Relaxed structures from a DFT study of these cases:
- W on Ga's site with added H near the interface of amorphous Al2O3 on β-Ga2O3(-201)
- W on Ga's site near the interface of amorphous Al2O3 on β-Ga2O3(-201)

They can include metastable forms and reference structures, such as a clean host or a free molecule. Learned potentials proposed many of the starting structures, and made any amorphous part.

A periodic cell (Al48Ga59HO162W, charge +3, net moment 1 μB), relaxed in r2SCAN:
271
Lattice="10.5862 0 0 0.3246 10.5813 0 0 0 25.3893" pbc="T T T"
Al 0.455 9.938 0.027
Ga 5.97 8.678 0.128
Ga 3.68 6.653 0.209
Ga 9.883 2.255 0.35
Ga 7.828 0.142 0.42
Ga 1.692 4.229 0.45
O 3.378 4.854 0.831
O 5.444 6.942 0.795
O 7.601 9.076 1.047
O 0.986 2.672 1.108
O 0.397 5.512 1.081
O 4.765 9.943 1.107
O 9.59 0.468 1.186
O 3.885 1.906 1.245
O 6.216 4.012 1.158
O 8.39 6.133 1.168
O 6.653 1.424 1.272
O 2.617 7.68 1.289
O 10.489 8.487 1.31
O 1.851 10.426 1.318
O 8.836 3.376 1.433
Ga 6.466 5.879 2.008
Ga 4.349 3.754 2.08
Ga 2.087 1.593 2.23
Ga 1.043 7.175 2.227
Ga 8.697 8.017 2.177
Ga 3.219 9.268 2.152
Ga 5.083 0.78 2.404
Ga 7.283 2.89 2.47
Ga 9.398 4.936 2.47
Ga 10.851 10.105 2.623
O 4.955 5.296 3.137
O 2.784 3.195 3.184
O 7.135 7.346 3.165
O 3.331 0.371 3.3
O 5.522 2.514 3.336
O 9.908 6.704 3.26
O 7.686 4.626 3.364
O 4.285 8.192 3.44
O 1.5 8.821 3.402
O 0.645 1.061 3.505
O 2.071 6.034 3.45
O 9.275 9.431 3.466
O 6.452 10.256 3.536
O 8.325 1.771 3.627
O 10.524 3.937 3.604
Ga 3.794 6.489 3.927
Ga 5.998 8.524 3.995
Ga 7.807 0.092 4.134
Ga 10.023 2.257 4.131
Ga 1.672 4.35 4.055
Ga 3.221 0.491 5.139
Ga 9.778 6.872 5.111
Ga 5.413 2.626 5.176
Ga 7.603 4.751 5.195
Ga 1.403 8.944 5.223
O 4.9 0.958 5.761
O 7.086 3.088 5.799
O 9.289 5.215 5.778
O 0.857 7.285 5.776
O 3.071 9.423 5.798
O 1.525 4.476 5.946
O 3.687 6.589 5.873
O 5.878 8.687 5.903
O 7.71 0.248 5.991
O 2.101 1.681 5.989
O 9.909 2.383 6.001
O 4.268 3.809 5.973
O 6.454 5.938 5.966
O 8.637 8.039 5.95
O 10.823 10.149 5.987
Ga 2.711 3.218 6.943
Ga 4.898 5.366 6.906
Ga 1.929 6.223 6.921
Ga 7.085 7.48 6.934
Ga 4.128 8.32 6.929
Ga 9.256 9.577 6.95
Ga 6.286 10.455 6.948
Ga 0.526 1.116 6.96
Ga 8.147 2.006 6.989
Ga 10.337 4.129 6.978
O 9.351 0.765 7.996
O 6.595 1.41 8.022
O 0.97 2.899 8.014
O 8.789 3.542 8.037
O 3.142 5.006 7.971
O 5.296 7.092 7.99
O 2.564 7.724 8.024
O 7.485 9.211 7.98
O 4.757 9.852 7.999
O 0.42 5.639 8.067
O 1.549 0.067 8.241
O 8.101 6.432 8.236
O 10.275 8.533 8.23
O 3.723 2.207 8.281
O 5.894 4.338 8.278
Ga 3.268 0.478 8.702
Ga 5.45 2.619 8.74
Ga 7.623 4.746 8.742
Ga 9.805 6.845 8.743
Ga 1.398 8.954 8.719
Ga 9.228 0.901 9.83
Ga 0.824 3.04 9.848
Ga 3.071 5.093 9.763
Ga 5.199 7.249 9.829
Ga 7.376 9.36 9.819
O 0.33 1.363 10.427
O 6.879 7.688 10.435
O 9.053 9.814 10.425
O 2.517 3.504 10.521
O 4.674 5.59 10.543
O 3.14 0.583 10.598
O 8.08 2.1 10.639
O 5.327 2.768 10.648
O 7.558 4.885 10.643
O 9.737 6.994 10.646
O 4.035 8.417 10.644
O 1.265 9.034 10.616
O 6.216 10.562 10.606
O 10.281 4.232 10.681
O 2.087 6.102 11.109
Ga 3.584 2.234 11.525
Ga 1.354 0.289 11.633
Ga 6.539 1.489 11.632
Ga 5.902 4.485 11.578
Ga 10.093 8.745 11.648
Ga 4.701 9.95 11.616
Ga 8.732 3.608 11.651
Ga 10.746 5.781 11.738
Ga 7.911 6.653 11.691
Ga 2.468 8.002 11.685
O 2.037 1.824 12.619
O 4.198 3.929 12.647
O 10.732 10.268 12.632
O 4.755 1.163 12.688
O 6.965 3.289 12.726
O 6.351 6.035 12.679
O 8.564 8.164 12.672
O 2.88 9.638 12.684
W 2.984 5.206 12.84
O 9.115 5.425 12.783
O 0.714 7.514 12.827
O 5.747 8.921 12.844
O 7.55 0.442 12.851
O 9.75 2.553 12.866
O 1.198 4.66 12.992
O 3.537 7.005 13.029
Ga 9.243 0.873 13.381
Ga 0.843 2.894 13.479
Ga 5.314 7.291 13.502
Ga 7.429 9.356 13.454
Al 4.665 1.19 14.5
Al 6.922 3.366 14.54
Al 2.777 9.735 14.476
Al 9.111 5.508 14.61
Al 0.544 7.667 14.656
O 3.082 5.248 14.838
O 4.447 10.141 14.927
O 6.282 1.76 14.98
O 1.293 0.303 15.107
O 8.566 3.879 15.073
H 3.442 6.121 15.098
O 9.074 0.998 15.204
O 5.698 4.527 15.2
O 10.753 5.973 15.155
O 2.154 8.238 15.222
O 3.522 2.344 15.287
O 0.776 3.004 15.292
O 7.979 6.689 15.306
O 5.271 7.329 15.348
O 7.24 9.482 15.28
O 9.954 8.771 15.425
Al 1.85 1.729 16.022
Al 6.439 6.083 15.979
Al 4.176 3.842 16.056
Al 7.257 0.695 16.156
Al 5.525 9.07 16.201
Al 10.437 10.375 16.235
Al 9.598 2.732 16.258
Al 8.425 8.315 16.473
Al 1.13 5.196 16.576
O 7.925 2.293 17.045
O 5.604 0.152 17.052
O 0.077 1.41 17.128
Al 2.289 8.353 17.081
O 2.731 4.376 17.159
O 10.405 4.167 17.277
O 6.705 8.075 17.349
O 3.914 9.087 17.265
O 8.688 10.22 17.254
O 6.904 5.236 17.426
O 1.413 6.808 17.356
O 2.585 1.095 17.549
O 1.006 9.533 17.455
O 5.059 3.494 17.638
O 9.262 7.179 17.722
Al 4.064 0.174 17.943
Al 6.942 3.394 18.13
Al 1.043 0.493 18.321
Al 8.165 5.936 18.42
Al 3.763 4.175 18.647
Al 0.262 7.415 18.748
Al 7.766 0.525 18.879
Al 10.131 4.084 19.023
O 8.393 4.242 19.044
Al 6.587 8.271 19.146
O 6.589 1.897 19.161
O 4.128 5.598 19.599
O 10.657 5.738 19.583
O 2.075 7.933 19.55
O 4.324 0.471 19.677
O 4.882 8.374 19.703
O 7.52 9.625 19.725
O 7.439 6.811 19.753
O 9.141 0.694 19.895
O 0.445 2.853 19.864
O 3.41 2.984 19.898
O 10.268 8.595 19.939
O 1.16 0.175 19.972
Al 3.572 7.204 20.106
Al 5.168 2.082 20.271
Al 1.921 3.079 20.829
Al 4.388 9.735 20.816
Al 10.519 1.268 20.937
O 5.757 3.726 20.923
Al 1.207 9.114 20.87
Al 9.032 9.601 20.909
Al 4.987 5.305 21.321
Al 0.297 5.825 21.343
Al 7.952 6.493 21.434
O 1.632 4.66 21.678
O 9.215 5.235 21.848
O 4.058 6.862 21.775
O 2.89 9.413 21.768
O 8.626 8.03 21.944
O 10.584 10.237 21.934
O 5.367 1.48 21.963
O 1.577 1.824 21.958
O 0.903 7.339 21.99
O 6.367 6.226 22.087
O 5.526 9.317 22.088
O 9.492 2.209 22.243
O 8.126 10.565 22.317
O 4.255 4.396 22.738
Al 6.14 0.076 22.75
Al 5.58 3.136 22.755
Al 5.461 7.639 22.834
Al 8.876 3.727 22.911
Al 9.239 0.653 23.234
Al 2.624 4.75 23.18
O 7.171 3.694 23.471
Al 3.091 9.402 23.566
Al 1.732 1.713 23.686
Al 0.974 7.372 23.735
Al 8.613 8.281 23.699
O 6.902 7.954 23.998
O 3.047 0.522 24.103
O 2.048 3.399 24.162
O 2.18 6.128 24.217
O 9.862 7.033 24.238
O 4.249 8.14 24.187
O 1.514 8.952 24.266
O 0.228 1.027 24.366
O 5.253 2.418 24.404
O 9.738 4.137 24.42
O 9.395 9.728 24.411
O 6.191 10.498 24.506
O 8.252 1.676 24.683
Al 4.479 0.969 25.141
Al 6.806 2.877 25.131
Al 9.582 5.653 25.299

A periodic cell (Al48Ga59HO162W, charge +3, net moment 1 μB), relaxed in r2SCAN:
271
Lattice="10.5862 0 0 0.3246 10.5813 0 0 0 25.3893" pbc="T T T"
Al 0.464 9.921 0.022
Ga 5.981 8.669 0.126
Ga 3.688 6.647 0.207
Ga 9.888 2.245 0.344
Ga 7.832 0.133 0.416
Ga 1.697 4.223 0.44
O 3.382 4.85 0.829
O 5.452 6.937 0.795
O 0.989 2.667 1.101
O 0.404 5.506 1.075
O 7.605 9.071 1.051
O 4.771 9.94 1.103
O 9.595 0.46 1.182
O 3.887 1.902 1.238
O 6.217 4.01 1.155
O 8.399 6.129 1.158
O 6.659 1.423 1.268
O 2.622 7.676 1.284
O 10.494 8.481 1.306
O 1.855 10.42 1.313
O 8.836 3.373 1.421
Ga 6.471 5.873 2.008
Ga 4.351 3.752 2.077
Ga 3.223 9.265 2.145
Ga 2.091 1.591 2.223
Ga 1.048 7.17 2.224
Ga 8.704 8.011 2.172
Ga 5.082 0.783 2.401
Ga 7.284 2.891 2.466
Ga 9.403 4.936 2.46
Ga 10.854 10.103 2.619
O 4.957 5.294 3.139
O 2.785 3.193 3.184
O 7.139 7.343 3.164
O 3.329 0.373 3.294
O 5.519 2.518 3.33
O 9.91 6.706 3.255
O 7.687 4.63 3.353
O 4.283 8.19 3.433
O 1.499 8.82 3.399
O 0.648 1.06 3.503
O 2.073 6.034 3.45
O 9.278 9.431 3.467
O 6.452 10.259 3.525
O 8.328 1.774 3.617
O 10.528 3.94 3.595
Ga 3.795 6.488 3.93
Ga 5.997 8.527 3.98
Ga 7.807 0.096 4.12
Ga 10.025 2.261 4.12
Ga 1.675 4.35 4.058
Ga 3.204 0.512 5.13
Ga 9.774 6.883 5.105
Ga 5.391 2.65 5.168
Ga 7.588 4.769 5.184
Ga 1.393 8.951 5.219
O 4.886 0.978 5.745
O 7.071 3.102 5.777
O 9.274 5.229 5.768
O 0.847 7.296 5.783
O 3.058 9.444 5.791
O 1.517 4.488 5.948
O 3.677 6.598 5.874
O 5.867 8.702 5.883
O 7.695 0.269 5.978
O 2.094 1.702 5.991
O 9.899 2.402 5.987
O 4.25 3.828 5.975
O 6.436 5.947 5.96
O 8.631 8.048 5.955
O 10.816 10.159 5.993
Ga 4.882 5.375 6.925
Ga 1.929 6.226 6.929
Ga 7.066 7.492 6.92
Ga 4.12 8.335 6.908
Ga 9.235 9.601 6.94
Ga 6.267 10.48 6.924
Ga 0.515 1.14 6.951
Ga 8.123 2.032 6.968
Ga 2.703 3.24 6.964
Ga 10.323 4.142 6.965
O 9.332 0.802 7.974
O 6.577 1.431 8.032
O 0.954 2.908 8.006
O 8.772 3.556 8.027
O 3.13 5.018 8.005
O 0.396 5.656 8.049
O 5.295 7.116 7.966
O 2.553 7.752 8.005
O 7.456 9.236 7.955
O 4.75 9.868 7.987
O 1.533 0.091 8.249
O 8.077 6.449 8.244
O 10.243 8.567 8.241
O 3.722 2.21 8.281
O 5.896 4.336 8.268
Ga 3.261 0.486 8.703
Ga 9.787 6.864 8.706
Ga 1.381 8.972 8.683
Ga 5.432 2.64 8.778
Ga 7.612 4.755 8.758
Ga 9.163 1.016 9.789
Ga 0.814 3.043 9.838
Ga 3.048 5.126 9.832
Ga 5.208 7.277 9.8
Ga 7.278 9.444 9.775
O 0.278 1.378 10.432
O 6.875 7.757 10.43
O 8.959 9.925 10.351
O 2.497 3.496 10.504
O 4.695 5.635 10.48
O 5.829 0.07 10.599
O 3.104 0.602 10.599
O 8.001 2.177 10.626
O 10.218 4.24 10.602
O 9.744 7.052 10.638
O 4.036 8.476 10.573
O 1.211 9.04 10.607
O 5.243 2.853 10.706
O 7.52 4.932 10.656
O 1.997 6.203 10.963
Ga 3.518 2.271 11.534
Ga 9.982 8.861 11.467
Ga 1.331 0.273 11.609
Ga 5.808 4.585 11.61
Ga 0.177 5.755 11.619
Ga 2.493 7.993 11.569
Ga 4.671 9.982 11.616
Ga 6.483 1.563 11.667
Ga 8.689 3.656 11.656
Ga 7.92 6.682 11.666
O 2.013 1.777 12.623
O 8.622 8.197 12.64
O 10.704 10.214 12.605
O 4.714 1.24 12.713
O 6.894 3.333 12.747
O 9.145 5.434 12.746
O 6.401 6.088 12.692
O 2.864 9.611 12.657
O 7.535 0.46 12.815
O 9.707 2.535 12.831
O 1.169 4.53 12.837
O 5.768 8.966 12.814
O 4.123 4.316 12.905
O 3.641 7.051 12.912
O 1.065 7.164 13.043
W 2.59 5.596 13.318
Ga 9.23 0.852 13.362
Ga 7.451 9.371 13.435
Ga 0.807 2.828 13.463
Ga 5.363 7.336 13.503
H 4.658 4.259 13.742
Al 4.66 1.183 14.53
Al 2.781 9.708 14.462
Al 6.924 3.341 14.564
Al 9.114 5.493 14.585
Al 0.609 7.593 14.79
O 4.45 10.123 14.914
O 6.293 1.732 14.974
O 1.286 0.27 15.094
O 8.564 3.866 15.052
O 2.83 5.078 15.073
O 9.086 0.955 15.185
O 5.622 4.498 15.163
O 10.742 5.902 15.175
O 3.516 2.312 15.33
O 0.758 2.949 15.265
O 7.983 6.674 15.277
O 5.313 7.358 15.329
O 2.206 8.236 15.267
O 7.271 9.471 15.262
O 9.986 8.728 15.431
Al 1.841 1.691 16.032
Al 6.434 6.091 15.96
Al 7.284 0.67 16.144
Al 4.084 3.843 16.121
Al 5.541 9.057 16.198
Al 10.475 10.345 16.214
Al 9.624 2.726 16.252
Al 1.241 5.136 16.538
Al 8.442 8.296 16.463
O 5.624 0.14 17.035
O 7.943 2.278 17.014
O 0.098 1.38 17.117
Al 2.342 8.322 17.128
O 8.707 10.196 17.247
O 10.451 4.135 17.251
O 2.702 4.258 17.318
O 1.424 6.782 17.322
O 6.728 8.053 17.339
O 3.962 9.069 17.285
O 6.925 5.205 17.375
O 1.031 9.502 17.455
O 2.596 1.052 17.553
O 5.08 3.483 17.652
O 9.273 7.155 17.705
Al 4.09 0.157 17.943
Al 6.963 3.364 18.114
Al 1.055 0.459 18.323
Al 8.181 5.903 18.387
Al 3.803 4.121 18.716
Al 0.275 7.378 18.718
Al 7.79 0.487 18.873
Al 10.171 4.061 18.992
O 8.423 4.214 19.005
Al 6.611 8.236 19.139
O 6.621 1.868 19.152
O 2.122 7.912 19.509
O 4.165 5.566 19.629
O 10.683 5.714 19.569
O 4.366 0.438 19.677
O 7.46 6.767 19.733
O 4.915 8.335 19.713
O 7.547 9.588 19.719
O 9.166 0.661 19.886
O 0.468 2.829 19.859
O 10.3 8.56 19.923
O 1.182 0.15 19.974
O 3.457 2.929 19.957
Al 3.6 7.173 20.117
Al 5.21 2.049 20.283
Al 1.938 3.044 20.836
Al 4.415 9.704 20.811
Al 10.536 1.243 20.936
O 5.797 3.702 20.93
Al 1.231 9.086 20.857
Al 9.06 9.568 20.901
Al 5.02 5.281 21.332
Al 0.32 5.796 21.328
Al 7.977 6.464 21.417
O 1.657 4.634 21.672
O 9.238 5.207 21.836
O 4.078 6.838 21.79
O 2.912 9.383 21.758
O 8.648 8.001 21.93
O 10.601 10.206 21.928
O 5.402 1.456 21.971
O 1.577 1.794 21.963
O 0.932 7.313 21.972
O 6.395 6.212 22.084
O 5.543 9.297 22.092
O 9.499 2.183 22.237
O 8.146 10.529 22.313
O 4.281 4.375 22.742
Al 6.163 0.049 22.754
Al 5.605 3.115 22.759
Al 5.481 7.619 22.836
Al 8.893 3.705 22.907
Al 9.255 0.629 23.23
Al 2.648 4.733 23.175
O 7.19 3.682 23.476
Al 3.106 9.385 23.558
Al 1.744 1.695 23.69
Al 0.991 7.355 23.719
Al 8.629 8.266 23.685
O 6.92 7.94 23.997
O 3.061 0.505 24.098
O 2.066 3.383 24.158
O 2.193 6.11 24.21
O 9.879 7.017 24.223
O 4.266 8.128 24.188
O 1.527 8.935 24.256
O 0.238 1.009 24.364
O 5.269 2.402 24.405
O 9.757 4.122 24.414
O 9.408 9.709 24.408
O 6.209 10.482 24.509
O 8.262 1.66 24.677
Al 4.491 0.955 25.14
Al 6.819 2.867 25.137
Al 9.592 5.642 25.29

A periodic cell (Al48Ga59HO162W, charge +3, net moment 1 μB), relaxed in r2SCAN:
271
Lattice="10.5862 0 0 0.3246 10.5813 0 0 0 25.3893" pbc="T T T"
Al 0.478 9.926 0.03
Ga 5.989 8.671 0.14
Ga 3.703 6.644 0.224
Ga 9.9 2.243 0.349
Ga 7.842 0.136 0.416
Ga 1.712 4.223 0.445
O 3.397 4.846 0.828
O 5.467 6.933 0.797
O 7.622 9.071 1.049
O 1.003 2.663 1.092
O 0.419 5.503 1.074
O 4.785 9.944 1.102
O 9.605 0.462 1.181
O 3.901 1.904 1.237
O 6.226 4.011 1.155
O 8.408 6.124 1.157
O 6.671 1.425 1.261
O 2.629 7.679 1.281
O 10.504 8.482 1.305
O 1.866 10.421 1.312
O 8.834 3.376 1.404
Ga 6.479 5.867 2.014
Ga 4.361 3.748 2.08
Ga 2.099 1.589 2.224
Ga 1.056 7.172 2.227
Ga 8.711 8.01 2.177
Ga 3.23 9.265 2.151
Ga 5.088 0.781 2.407
Ga 7.289 2.887 2.467
Ga 9.403 4.935 2.465
Ga 10.86 10.101 2.622
O 4.962 5.291 3.136
O 2.788 3.192 3.174
O 7.145 7.341 3.162
O 3.335 0.371 3.29
O 5.525 2.512 3.329
O 7.687 4.625 3.349
O 9.913 6.703 3.251
O 2.079 6.028 3.436
O 4.293 8.185 3.424
O 1.506 8.818 3.397
O 0.652 1.06 3.496
O 9.283 9.429 3.464
O 6.461 10.252 3.52
O 8.334 1.765 3.607
O 10.53 3.929 3.581
Ga 3.798 6.485 3.928
Ga 6.003 8.522 3.986
Ga 7.811 0.091 4.126
Ga 10.027 2.254 4.123
Ga 1.676 4.347 4.05
Ga 3.201 0.509 5.129
Ga 9.763 6.878 5.103
Ga 5.389 2.638 5.17
Ga 7.573 4.762 5.182
Ga 1.389 8.946 5.221
O 4.886 0.964 5.74
O 9.263 5.218 5.749
O 7.07 3.091 5.774
O 0.841 7.287 5.765
O 3.058 9.438 5.777
O 4.238 3.823 5.947
O 1.503 4.483 5.931
O 6.42 5.946 5.942
O 3.668 6.596 5.86
O 8.618 8.044 5.942
O 5.862 8.699 5.886
O 7.691 0.257 5.979
O 2.08 1.701 5.967
O 9.883 2.388 5.984
O 10.805 10.157 5.976
Ga 0.508 1.13 6.944
Ga 2.69 3.238 6.943
Ga 4.861 5.372 6.906
Ga 1.912 6.223 6.926
Ga 7.054 7.485 6.915
Ga 4.106 8.332 6.908
Ga 9.232 9.59 6.939
Ga 6.262 10.466 6.935
Ga 8.119 2.016 6.977
Ga 10.308 4.136 6.952
O 9.321 0.777 7.985
O 6.569 1.419 8.017
O 0.933 2.896 7.981
O 8.762 3.549 8.025
O 3.115 5.011 7.979
O 0.371 5.644 8.026
O 5.276 7.105 7.962
O 2.54 7.755 7.98
O 7.458 9.222 7.965
O 4.737 9.858 7.989
O 1.526 0.085 8.227
O 3.708 2.202 8.246
O 5.875 4.33 8.236
O 8.06 6.438 8.217
O 10.246 8.551 8.219
Ga 3.248 0.485 8.692
Ga 5.417 2.63 8.738
Ga 7.587 4.75 8.726
Ga 9.77 6.858 8.698
Ga 1.375 8.966 8.695
Ga 9.17 0.928 9.814
Ga 0.792 3.025 9.809
Ga 2.998 5.125 9.809
Ga 5.165 7.239 9.797
Ga 7.319 9.383 9.798
O 0.27 1.369 10.43
O 6.833 7.712 10.425
O 8.99 9.844 10.421
O 2.467 3.479 10.455
O 4.657 5.592 10.481
O 3.108 0.594 10.587
O 8.016 2.118 10.636
O 5.273 2.787 10.644
O 7.488 4.894 10.625
O 9.66 7.013 10.603
O 4.006 8.396 10.639
O 1.228 9.087 10.587
O 6.165 10.575 10.605
O 10.251 4.216 10.66
O 1.884 6.272 10.758
Ga 3.526 2.295 11.521
Ga 1.327 0.249 11.572
Ga 6.471 1.514 11.628
Ga 8.668 3.646 11.62
Ga 5.788 4.518 11.585
Ga 0.215 5.793 11.577
Ga 7.889 6.658 11.622
Ga 2.42 7.912 11.598
Ga 10.051 8.758 11.584
Ga 4.644 9.947 11.595
O 2.003 1.77 12.61
O 2.86 9.58 12.642
O 10.696 10.253 12.636
O 4.708 1.193 12.683
O 6.875 3.325 12.736
O 4.074 3.965 12.664
O 9.098 5.42 12.7
O 6.361 6.036 12.704
O 0.711 7.523 12.74
O 8.547 8.159 12.673
O 9.661 2.566 12.841
O 5.703 8.928 12.839
O 7.482 0.462 12.861
O 1.26 4.639 12.944
O 3.545 6.844 13.003
Ga 9.19 0.87 13.346
Ga 0.777 2.845 13.379
Ga 7.393 9.356 13.434
W 2.974 5.159 13.502
Ga 5.305 7.292 13.499
H 0.511 5.518 14.332
Al 2.762 9.758 14.411
Al 4.63 1.221 14.478
Al 6.833 3.425 14.539
Al 8.877 5.575 14.48
Al 0.482 7.819 14.51
O 10.564 6.085 14.925
O 4.412 10.179 14.911
O 6.222 1.82 15.025
O 8.485 3.945 15.049
O 1.268 0.281 15.103
O 2.093 8.275 15.14
O 9.057 1.011 15.181
O 0.71 2.929 15.196
O 2.475 5.318 15.218
O 3.506 2.362 15.347
O 5.569 4.569 15.281
O 7.893 6.754 15.313
O 5.241 7.403 15.337
O 7.217 9.517 15.272
O 9.914 8.811 15.392
Al 1.803 1.708 16.022
Al 6.371 6.217 16.11
Al 7.25 0.719 16.15
Al 9.619 2.749 16.182
Al 5.498 9.108 16.166
Al 10.442 10.396 16.203
Al 4.323 3.665 16.285
Al 8.416 8.34 16.465
Al 1.488 5.155 16.764
O 7.976 2.311 17.013
Al 2.288 8.374 16.97
O 5.59 0.155 17.052
O 0.089 1.415 17.108
O 10.617 4.191 17.231
O 3.9 9.091 17.242
O 8.685 10.219 17.241
O 1.464 6.826 17.348
O 6.685 8.029 17.337
O 2.953 4.288 17.378
O 0.993 9.517 17.441
O 6.921 5.24 17.451
O 2.572 1.082 17.553
O 9.295 7.194 17.696
O 5.22 3.365 17.806
Al 4.052 0.16 17.952
Al 7.072 3.346 18.188
Al 1.025 0.475 18.334
Al 8.228 5.93 18.401
Al 0.319 7.421 18.745
Al 3.967 4.123 18.832
Al 7.847 0.459 18.89
Al 10.263 4.078 18.972
O 8.524 4.231 18.973
O 6.737 1.842 19.22
Al 6.616 8.236 19.155
O 10.738 5.73 19.564
O 2.104 7.881 19.609
O 4.393 0.452 19.675
O 4.245 5.607 19.668
O 4.914 8.362 19.709
O 7.584 9.57 19.722
O 0.532 2.829 19.839
O 7.496 6.781 19.75
O 9.248 0.643 19.859
O 1.233 0.133 19.975
O 3.506 2.927 20.006
O 10.31 8.566 19.951
Al 3.616 7.195 20.157
Al 5.277 2.031 20.287
Al 4.434 9.728 20.826
Al 10.585 1.232 20.948
Al 1.976 3.046 20.852
O 5.835 3.717 20.91
Al 1.259 9.075 20.886
Al 9.091 9.562 20.928
Al 0.358 5.808 21.332
Al 5.072 5.304 21.363
Al 8.015 6.481 21.436
O 1.694 4.643 21.674
O 9.272 5.215 21.827
O 4.117 6.853 21.822
O 2.943 9.394 21.782
O 10.634 10.21 21.94
O 5.436 1.462 21.976
O 1.599 1.794 21.97
O 0.941 7.318 22.005
O 8.674 8.014 21.961
O 6.436 6.228 22.105
O 5.586 9.305 22.083
O 9.531 2.188 22.224
O 8.177 10.554 22.296
O 4.317 4.378 22.741
Al 6.199 0.055 22.761
Al 5.633 3.115 22.765
Al 8.922 3.708 22.901
Al 5.511 7.64 22.855
Al 9.279 0.639 23.235
Al 2.684 4.741 23.184
O 7.217 3.686 23.469
Al 3.125 9.395 23.582
Al 1.764 1.701 23.702
Al 1.01 7.355 23.748
Al 8.652 8.259 23.719
O 6.941 7.949 24.013
O 3.084 0.516 24.106
O 2.091 3.39 24.157
O 2.228 6.118 24.216
O 9.898 7.014 24.244
O 4.296 8.152 24.202
O 1.544 8.94 24.269
O 0.256 1.013 24.364
O 5.296 2.409 24.406
O 9.782 4.123 24.406
O 9.425 9.716 24.407
O 6.237 10.49 24.51
O 8.281 1.661 24.669
Al 4.518 0.963 25.147
Al 6.845 2.874 25.143
Al 9.605 5.631 25.298
